Calculated properties

Q: What does TM give for a (100) slab of LaMgPt [P4/nmm] (d_slab = 6.3 Å)?
A: The DOS within ~0.2 eV of EF is 0.998 states/eV per atom.